Formula, Case, Method, Remark, BE(O 1s) relative to E_vac of the surface prior to adsorption (single-line experimental calibration) [eV], O 1s binding energy shift relative to the substrate peak [eV]
amorphous HfO2 with 6.7 OH per nm², "O atom (bonded to H and O; accepting an H bond from O, donating an H bond to O) of intact adsorbed H2O2, coverage 0.84 per nm²", PBEsol ΔSCF on r²SCAN+rVV10 geometries, "its lab check passed, but had no case like this; one small patch, and a learned potential made the glass; less sure, as electrons probably drifted into a level that the hole pulls down", 537.86, 3.35
α-cristobalite SiO2(101) with 4.9 single silanols per nm², "surface O atom (bonded to H and Si, and to Hf of the adsorbate; level with the adsorbate-free surface's top heavy atom) beside the adsorbed product of the step O-Hf(OMe)3* + H2O → O-Hf(OH)(OMe)2* + MeOH (earlier: Hf(OMe)4 monomer binds at O-H and loses OMe as MeOH), coverage 0.61 per nm²", HSE06 ΔSCF on r²SCAN+rVV10 geometries, "its lab check passed, but had no case like this; the product may have lower forms", 539.59, 1.64
a-Al2O3 (7.2 OH/nm²), "surface O atom (bonded to 3 Al; accepting an H bond from O; 2.9 Å below the adsorbate-free surface's top heavy atom) beside intact adsorbed InMe3, θ = 0.90 nm⁻²", HSE06 ΔSCF on r²SCAN+rVV10 geometries, "its lab check passed, but had no case like this; one small patch, and a learned potential made the glass; the surface is metastable, as it has a lower form; at best metastable, as a reacted form is lower; a bond of the surface opens", 535.99, 0.00